Computed values

Q: What does r²SCAN give for AlN4Sc3 [P4/mmm]?
A: The elastic constant C33 is 416.8 GPa, the elastic constant C44 is 192.3 GPa, the Poisson's ratio (Hill average) is 0.189, the longitudinal speed of sound in a polycrystal is 10.29 km/s, the transverse speed of sound in a polycrystal is 6.372 km/s and the elastic Debye temperature is 948.7 K.

Task: estimate the PET-MAD-S 1.6 (machine-learned potential) result for a 2D sheet of BiSbSe3 (-1% biaxial strain in its plane).
Answer: lowest optical phonon at the zone centre (negative if imaginary) 41.73 cm⁻¹

Task: estimate the MACE-MPA-0 (machine-learned potential) result for Zn2InSc3O8 [R-3m].
Answer: lowest optical phonon at the zone centre (negative if imaginary) 90.42 cm⁻¹

Q: What does PBE give for FeNi5 [P-3m1]?
A: The lattice constant a is 2.495 Å, the lattice constant c is 12.26 Å, the density is 8.775 g/cm³ and the mean distance to the nearest neighbour is 2.490 Å.

Q: What does r²SCAN+D3(BJ) give for Al3As2Sb [P3m1] (+1.5% uniaxial strain along [0001])?
A: The volume is 24.9 Å³/atom.

Q: What does PBE give for δ-H2Ti (remark: without LO-TO splitting)?
A: The highest zone-center phonon frequency is 1290 cm-1.

Q: What does WC give for cubic H2Lu (-3% biaxial strain in the (001) plane)?
A: The lowest optical phonon at the zone centre (negative if imaginary) is 1046 cm⁻¹.

Q: What does rSCAN give for a 2D sheet of FeGa2S4 (remark: not the ground state)?
A: The ionization energy is 4.57 eV.